Computed values

crystal; space group; theory; atomic volume [Å³ per atom]
MAX-phase V2GaC; -; r2SCAN; 12
Cu3Ag3Sn3GeSi6P12; R3m, rhombohedral; HSE06; 19
Ti7Pd9Sb9; P-4n2, tetragonal; r2SCAN; 21
ScHf2N3; P-3m1, trigonal; r2SCAN; 12
Cs4Fe3AuAl3H18; P-1, triclinic; r²SCAN+rVV10; 15
Nb3VB8; P6/mmm, hexagonal; r2SCAN; 9
ScFeRh2; P4/mmm, tetragonal; r2SCAN; 15
SnSiSe4; I-4, tetragonal; r2SCAN; 30